Relaxed structures from a DFT study of a Ga vacancy near the interface of Si3N4 on the polar faces of Al0.25Ga0.75N

They can include metastable forms and reference structures, such as a clean host or a free molecule. Learned potentials proposed many of the starting structures, and made any amorphous part.

A periodic cell (Al20Ga54H21N146Si50, charge +4, net moment 1 μB), relaxed in HSE06:
291
Lattice="11.4786 0 0 -0.4415 11.4701 0 -0.3003 -0.2072 23.7841" pbc="T T T"
H 7.276 10.339 0.003
N 10.228 1.166 0.269
Al 0.591 1.627 0.519
N 0.03 6.624 0.527
N 9.166 4.411 0.659
N 10.55 9.652 0.733
N 7.003 1.988 0.845
N 0.706 3.533 0.793
N 6.074 5.025 0.762
N 2.154 8.873 0.769
N 4.265 11.103 0.827
N 3.79 2.667 0.897
N 8.292 7.362 0.899
N 5.245 8.052 0.901
N 3.105 5.796 0.987
N 7.479 10.442 0.988
Ga 8.778 2.503 1.133
N 1.604 0.361 1.176
Al 9.281 10.977 1.198
Ga 1.784 7.042 1.322
Ga 10.123 7.84 1.284
Al 0.819 10.086 1.325
Ga 6.531 0.273 1.392
Ga 5.691 3.204 1.372
Ga 2.542 4.094 1.406
Ga 10.933 4.878 1.359
Ga 7.821 5.566 1.417
Al 4.777 6.276 1.429
Ga 6.996 8.64 1.497
Ga 3.904 9.323 1.481
Ga 3.321 0.872 1.56
N 8.864 2.515 3.197
N 0.813 9.749 3.187
N 9.262 10.941 3.163
N 5.681 3.324 3.345
N 10.981 4.858 3.29
N 7.857 5.532 3.347
N 10.092 7.84 3.262
N 6.502 0.211 3.363
N 2.617 4.064 3.377
N 4.869 6.339 3.357
N 1.753 7.093 3.351
N 6.968 8.612 3.417
N 3.918 9.327 3.422
N 3.358 0.948 3.631
Ga 6.997 2.014 3.906
Al 3.109 5.865 3.884
Ga 10.525 9.636 3.905
Ga 7.427 10.405 3.944
Ga 9.834 1.136 4.001
Ga 9.223 4.292 3.951
Al 6.13 5.071 3.969
Ga -0.029 6.669 3.977
Ga 8.334 7.331 3.958
Al 5.254 8.076 4.008
Al 2.21 8.799 3.999
Ga 3.971 2.869 4.054
Ga 0.918 3.893 4.082
Ga 4.383 11.09 4.111
N 2.109 1.002 4.247
N 2.022 0.829 5.489
N 10.17 1.216 5.847
N 6.16 5.055 5.845
N 3.051 5.834 5.819
N 7.056 1.957 5.875
N 0.824 3.588 5.924
N 9.296 4.303 5.887
N 0.005 6.568 5.923
N 8.365 7.364 5.889
N 5.235 8.13 5.881
N 2.221 8.841 5.891
N 10.582 9.656 5.851
N 7.496 10.455 5.889
N 3.989 2.799 5.953
N 4.47 11.101 6.021
Ga 0.413 1.794 6.504
Ga 8.802 2.526 6.534
Ga 7.91 5.568 6.51
Ga 4.829 6.323 6.53
Al 1.774 7.042 6.502
Ga 10.113 7.841 6.545
Ga 7.014 8.643 6.519
Al 6.647 0.21 6.557
Ga 3.691 1.002 6.609
Ga 5.772 3.291 6.564
Ga 2.658 4.076 6.586
Al 10.993 4.834 6.558
Al 3.964 9.347 6.569
Ga 9.258 10.894 6.577
Ga 0.804 9.823 6.661
N 6.59 0.216 8.438
N 0.48 1.681 8.43
N 8.811 2.495 8.444
N 11.031 4.787 8.421
N 7.868 5.552 8.429
N 1.763 7.091 8.374
N 6.985 8.628 8.445
N 3.963 9.318 8.429
N 3.473 0.995 8.502
N 5.686 3.279 8.494
N 2.656 4.006 8.499
N 4.865 6.309 8.472
N 10.147 7.915 8.465
N 0.887 10.18 8.502
N 9.255 10.91 8.491
Ga 8.346 7.357 9.041
Ga 10.136 1.229 9.116
Ga 7.029 1.994 9.127
Al 3.951 2.762 9.136
Ga 0.883 3.513 9.146
Ga 9.235 4.311 9.054
Al 6.148 5.032 9.08
Ga 3.065 5.818 9.129
Ga -0.002 6.601 9.056
Al 5.268 8.078 9.06
Ga 7.463 10.403 9.123
Ga 4.369 11.117 9.1
Al 1.767 0.452 9.158
Ga 2.22 8.831 9.16
Ga 10.573 9.688 9.246
N 8.367 7.379 10.931
N 5.234 8.076 10.929
N 1.709 0.44 11.049
N 10.104 1.289 11.038
N 3.936 2.755 11.012
N 9.222 4.308 10.955
N 6.153 4.992 10.957
N 0.005 6.635 10.958
N 4.293 11.041 11.013
N 7.069 1.976 11.072
N 0.845 3.479 11.114
N 2.988 5.835 11.051
N 2.203 8.798 11.089
N 7.456 10.408 11.062
N 10.581 9.75 11.219
Ga 6.49 0.167 11.626
Al 8.818 2.574 11.592
Ga 10.992 4.855 11.551
Ga 7.884 5.615 11.603
Ga 4.809 6.261 11.589
Ga 10.117 7.89 11.634
Ga 7.003 8.589 11.593
Al 3.955 9.257 11.638
Ga 3.491 0.956 11.721
Al 0.386 1.691 11.656
Ga 5.699 3.223 11.671
Al 1.688 7.06 11.707
Ga 2.63 4.045 11.806
Ga 9.148 11.03 11.798
Ga 0.969 10.112 11.893
H 0.277 1.462 13.225
H 3.634 1.092 13.291
N 6.095 0.03 13.445
N 8.957 2.938 13.386
N 10.806 5.19 13.462
N 8.085 5.76 13.502
N 5.017 6.089 13.474
N 9.989 7.808 13.511
N 6.975 8.266 13.464
N 1.388 7.153 13.561
N 4.058 8.68 13.566
N 2.95 4.273 13.673
N 9.024 -0.002 13.807
N 5.577 3.133 13.755
N 1.581 9.833 13.808
H -0.013 4.526 13.9
Si 9.159 4.558 13.942
H 6.543 3.395 13.982
Si 8.39 7.402 14.024
H 4.265 9.608 13.968
Si -0.218 6.832 14.132
Si 5.485 7.603 14.061
Si 4.547 4.646 14.244
H 0.452 2.639 14.325
Si 2.38 8.342 14.327
H 9.323 10.981 14.37
Si 5.631 1.357 14.494
Si 6.96 11.187 14.508
Si 8.846 1.726 14.577
N 0.55 3.387 15.018
Si 2.167 3.903 15.141
Si 0.896 10.605 15.102
N 7.276 1.384 15.175
N 1.527 0.805 15.383
N 10.668 10.649 15.505
N 9.198 4.304 15.605
N 3.362 2.748 15.729
N 8.442 7.847 15.723
N 4.656 0.485 15.785
N 10.102 1.833 15.768
N 5.67 7.65 15.768
N 6.577 10.178 15.806
N -0.407 6.774 15.876
Si 10.613 3.452 16.036
N 4.686 4.838 15.975
N 2.794 8.045 16.016
Si -0.098 0.802 16.121
Si 3.015 1.186 16.158
H 9.018 5.089 16.215
N 1.928 5.252 16.266
Si 7.014 8.583 16.302
Si 9.781 7.567 16.749
N 1.262 10.017 16.738
Si 4.355 7.931 16.761
Si 5.246 10.865 16.784
Si 4.513 3.35 16.871
H 6.392 2.063 16.974
Si 0.47 5.744 17.014
Si 3.416 5.397 17.073
Si -0.391 10.184 17.124
Si 2.489 9.168 17.443
N 4.219 9.579 17.392
N 11.05 4.208 17.485
N 5.663 2.369 17.624
H 6.755 6.055 17.724
N -0.169 0.3 17.84
N 2.564 1.357 17.808
N 10.276 8.905 17.776
N 9.361 6.422 17.947
N 4.027 6.705 17.971
N 7.034 8.756 18.02
N 6.793 0.119 18.052
N 3.468 4.01 18.092
H 1.972 0.629 18.179
H 8.718 2.157 18.401
N 0.565 6.743 18.451
Si 7.888 6.006 18.662
Si 7.313 10.35 18.731
Si 2.645 2.729 18.815
N 9.583 2.209 18.933
Si 10.009 3.896 18.898
Si 5.866 1.271 19.032
Si 10.292 0.677 19.198
N 8.306 4.44 19.22
Si 10.525 6.514 19.226
N 2.074 8.859 19.188
N 8.924 10.662 19.319
Si 10.063 9.299 19.46
Si 6.439 8.122 19.573
Si 4.222 6.283 19.685
Si 1.565 7.283 19.776
N 4.93 -0.066 19.851
N 1.291 3.032 19.897
N 10.887 4.977 19.941
N 3.758 2.291 20.027
N 5.365 4.902 20.091
N 2.514 5.87 20.131
N 7.448 6.872 20.121
N 4.837 7.923 20.15
N 9.855 7.782 20.165
N 6.569 9.752 20.176
N 6.35 2.476 20.275
Si 7.045 4.063 20.294
N 2.072 0.319 20.386
Si 1.097 4.688 20.433
N -0.083 9.891 20.434
Si 1.656 10.059 20.423
Si 4.846 3.353 20.646
Si 3.706 0.724 20.667
Si 4.722 9.728 20.664
N 10.895 0.945 20.925
Si 1.031 1.579 20.889
H -0.454 10.7 20.936
Si 8.645 7.415 21.308
H 0.104 8.249 21.336
N 0.659 7.394 21.401
N 3.074 9.883 21.546
Si 7.194 10.107 21.753
N 8.253 0.326 21.907
H 7.428 0.93 21.877
N 7.283 4.351 22.044
Si 9.692 1.282 22.209
N 0.768 4.866 22.162
N 9.505 6.067 22.224
N 8.169 8.787 22.189
N 10.018 3.078 22.315
N 4.443 3.621 22.321
N 5.47 10.141 22.288
N 3.97 0.917 22.367
H 5.353 6.159 22.425
N 1.418 2.149 22.529
Si -0.202 6.269 22.456
Si 8.897 4.453 22.652
Si 0.243 3.434 22.818
Si 5.704 4.771 22.777
Si 3.985 10.81 22.819
Si 3.405 2.38 22.95
H 1.967 8.626 23.536
H 10.136 9.388 23.498
H 7.938 7.31 23.671
H 4.964 7.906 23.664

A periodic cell (Al20Ga54H21N146Si50, charge -1, net moment 2 μB), relaxed in HSE06:
291
Lattice="11.4786 0 0 -0.4415 11.4701 0 -0.3003 -0.2072 23.7841" pbc="T T T"
H 7.287 10.371 0.028
N 10.193 1.23 0.467
N 0.032 6.648 0.527
N 9.166 4.423 0.678
N 6.976 1.988 0.823
N 0.728 3.568 0.844
N 6.086 5.032 0.764
N 2.122 8.915 0.838
N 10.574 9.685 0.822
N 4.416 10.969 0.758
N 3.837 2.827 0.878
N 8.301 7.384 0.917
N 5.251 8.016 0.934
N 3.079 5.849 0.999
N 7.497 10.44 1.013
Ga 8.712 2.512 1.239
N 1.604 0.462 1.257
Ga 10.127 7.87 1.323
Al 9.266 10.989 1.312
Ga 6.477 0.272 1.404
Al 0.368 1.772 1.378
Ga 5.63 3.175 1.393
Ga 2.596 4.105 1.445
Ga 10.936 4.904 1.393
Ga 7.813 5.585 1.429
Ga 1.775 7.08 1.379
Al 0.854 10.164 1.442
Al 4.76 6.267 1.454
Ga 6.977 8.657 1.527
Ga 3.909 9.358 1.489
N 9.228 10.952 3.238
N 0.32 1.789 3.287
N 8.779 2.531 3.258
N 10.948 4.868 3.312
N 10.09 7.855 3.291
N 0.842 10.08 3.338
N 6.525 0.215 3.374
N 5.663 3.342 3.37
N 2.551 4.092 3.415
N 7.819 5.562 3.362
N 4.822 6.335 3.386
N 1.712 7.14 3.383
N 6.943 8.627 3.448
N 3.888 9.319 3.43
N 3.473 0.979 3.631
Ga 1.648 0.464 3.854
Ga 10.071 1.256 3.946
Ga 6.982 2.023 3.913
Ga 9.189 4.301 3.945
Al 3.029 5.856 3.904
Ga 10.528 9.656 3.93
Ga 3.898 2.826 3.958
Ga 0.795 3.552 3.966
Al 6.086 5.068 3.972
Ga -0.047 6.626 3.993
Ga 8.318 7.354 3.966
Al 5.211 8.084 4.005
Al 2.136 8.87 4.003
Ga 7.448 10.447 3.954
Ga 4.367 11.119 4.013
N 2.99 5.86 5.847
N 1.674 0.47 5.875
N 10.084 1.237 5.9
N 6.98 1.967 5.901
N 3.886 2.771 5.926
N 0.762 3.557 5.924
N 9.243 4.311 5.902
N 6.103 5.054 5.864
N -0.042 6.569 5.947
N 8.328 7.369 5.911
N 5.188 8.137 5.893
N 2.154 8.865 5.905
N 10.525 9.658 5.884
N 7.418 10.463 5.918
N 4.365 11.133 5.986
Al 6.542 0.222 6.521
Ga 3.441 0.975 6.534
Ga 0.376 1.747 6.545
Ga 8.749 2.509 6.507
Ga 5.661 3.267 6.521
Ga 2.56 4.067 6.511
Al 10.971 4.812 6.521
Ga 7.866 5.569 6.493
Ga 4.766 6.329 6.506
Al 1.713 7.105 6.486
Ga 10.103 7.882 6.531
Ga 6.97 8.654 6.496
Al 3.889 9.372 6.517
Ga 0.822 10.161 6.537
Ga 9.201 10.924 6.539
N 6.532 0.22 8.432
N 10.983 4.796 8.42
N 7.821 5.559 8.433
N 1.719 7.101 8.38
N 6.94 8.631 8.446
N 3.917 9.332 8.411
N 3.415 1.006 8.511
N 0.409 1.706 8.523
N 8.75 2.508 8.454
N 5.625 3.289 8.487
N 2.603 4.015 8.478
N 4.82 6.32 8.473
N 10.098 7.916 8.476
N 0.838 10.196 8.516
N 9.205 10.919 8.495
Ga 9.191 4.315 9.024
Al 6.099 5.037 9.044
Ga -0.046 6.608 9.021
Ga 8.306 7.364 9.013
Al 5.217 8.093 9.022
Ga 10.081 1.241 9.1
Ga 6.973 2.003 9.083
Al 3.89 2.761 9.088
Ga 0.837 3.52 9.121
Ga 3.016 5.82 9.083
Ga 2.148 8.863 9.101
Ga 7.419 10.412 9.079
Ga 4.303 11.14 9.05
Al 1.712 0.459 9.154
Ga 10.553 9.698 9.185
N 9.19 4.313 10.95
N 6.123 5 10.941
N -0.024 6.642 10.946
N 8.337 7.38 10.923
N 5.207 8.085 10.913
N 10.062 1.296 11.046
N 3.896 2.765 10.992
N 2.959 5.843 11.033
N 7.424 10.411 11.045
N 4.26 11.048 10.996
N 1.681 0.451 11.08
N 7.032 1.981 11.057
N 0.815 3.497 11.121
N 2.172 8.807 11.072
N 10.552 9.754 11.208
Ga 10.963 4.865 11.52
Ga 6.458 0.168 11.587
Al 0.348 1.708 11.636
Al 8.78 2.578 11.571
Ga 5.662 3.227 11.621
Ga 7.856 5.618 11.579
Ga 4.777 6.271 11.552
Ga 10.093 7.899 11.6
Ga 6.978 8.595 11.561
Al 3.921 9.265 11.595
Ga 3.469 0.966 11.694
Al 1.663 7.072 11.67
Ga 9.126 11.028 11.749
Ga 2.599 4.057 11.775
Ga 0.938 10.117 11.86
H 0.234 1.504 13.214
H 3.694 1.115 13.275
N 6.093 0.022 13.421
N 8.94 2.94 13.378
N 10.794 5.192 13.448
N 5.005 6.097 13.45
N 6.974 8.267 13.447
N 8.075 5.76 13.494
N 1.385 7.151 13.542
N 9.984 7.804 13.492
N 4.051 8.682 13.548
N 5.567 3.133 13.727
N 2.946 4.273 13.652
N 9.018 -0.002 13.802
N 1.568 9.825 13.81
H 6.538 3.387 13.937
H -0.021 4.527 13.872
Si 9.152 4.558 13.926
H 4.256 9.613 13.943
Si 8.389 7.401 14.006
Si 5.482 7.607 14.038
Si -0.221 6.832 14.111
Si 4.545 4.646 14.211
H 0.451 2.643 14.299
Si 2.377 8.339 14.312
H 9.316 10.976 14.354
Si 5.61 1.349 14.458
Si 6.953 11.19 14.485
Si 8.843 1.72 14.562
N 0.554 3.385 15
N 7.265 1.386 15.144
Si 2.174 3.899 15.12
Si 0.896 10.596 15.107
N 1.526 0.798 15.371
N 10.673 10.646 15.528
N 9.208 4.31 15.593
N 3.367 2.736 15.699
N 5.683 7.65 15.746
N 8.459 7.844 15.711
N 4.659 0.47 15.765
N 10.106 1.831 15.754
N 6.586 10.177 15.782
N 4.694 4.83 15.941
N -0.39 6.779 15.861
Si 10.619 3.45 16.022
N 2.802 8.037 16
Si -0.095 0.802 16.132
Si 3.022 1.176 16.139
H 9.044 5.097 16.204
N 1.944 5.247 16.246
Si 7.03 8.586 16.285
Si 9.804 7.573 16.748
Si 4.368 7.921 16.743
N 1.281 10.013 16.742
Si 4.532 3.339 16.835
Si 5.269 10.866 16.782
H 6.43 2.066 16.943
Si 0.491 5.743 17.002
Si 3.433 5.384 17.058
Si -0.368 10.195 17.148
Si 2.507 9.155 17.444
N 4.236 9.57 17.363
N 11.075 4.201 17.464
N 5.685 2.363 17.575
H 6.827 6.034 17.692
N 2.577 1.349 17.779
N 10.297 8.908 17.781
N -0.141 0.313 17.854
N 9.413 6.417 17.941
N 4.051 6.693 17.947
N 6.816 0.122 18.036
N 7.078 8.767 17.993
N 3.49 3.993 18.055
H 2.028 0.611 18.189
N 0.612 6.743 18.428
H 8.681 2.157 18.734
Si 7.942 5.984 18.654
Si 7.358 10.365 18.723
Si 2.708 2.703 18.809
Si 10.069 3.886 18.905
Si 5.843 1.289 19.027
N 9.665 2.208 18.971
N 8.371 4.427 19.213
Si 10.584 6.502 19.227
N 2.113 8.838 19.177
Si 10.37 0.679 19.276
N 8.979 10.672 19.336
Si 10.108 9.292 19.483
Si 6.508 8.121 19.561
Si 4.286 6.264 19.673
N 4.974 -0.106 19.815
Si 1.612 7.258 19.78
N 3.926 2.218 19.9
N 1.379 3.017 19.883
N 10.964 4.964 19.922
N 5.425 4.881 20.019
N 2.572 5.856 20.123
N 7.506 6.856 20.093
N 4.903 7.91 20.11
N 6.436 2.471 20.23
N 9.905 7.765 20.16
N 6.661 9.739 20.159
Si 7.109 4.052 20.304
N 2.148 0.314 20.375
N -0.019 9.885 20.425
Si 1.735 10.053 20.43
Si 1.157 4.651 20.482
Si 4.915 3.334 20.63
Si 3.789 0.694 20.692
Si 4.787 9.729 20.66
Si 1.136 1.579 20.946
H -0.378 10.699 20.937
N 10.991 0.924 21
Si 8.701 7.367 21.315
H 0.152 8.206 21.336
N 0.7 7.349 21.387
N 3.145 9.873 21.524
Si 7.265 10.079 21.763
N 8.381 0.268 22.013
N 7.338 4.33 22.038
N 0.785 4.815 22.188
N 9.552 6.019 22.199
N 8.22 8.736 22.166
N 5.549 10.14 22.222
H 7.569 0.81 22.328
N 4.495 3.598 22.26
N 4.078 0.917 22.356
Si 9.803 1.261 22.378
N 10.098 3.038 22.374
H 5.42 6.107 22.377
N 1.627 2.224 22.468
Si -0.162 6.228 22.492
Si 8.947 4.404 22.69
Si 5.731 4.726 22.8
Si 0.359 3.34 22.907
Si 4.08 10.805 22.863
Si 3.431 2.351 23.02
H 1.904 8.687 23.604
H 10.213 9.452 23.585
H 7.944 7.342 23.692
H 4.965 7.878 23.7
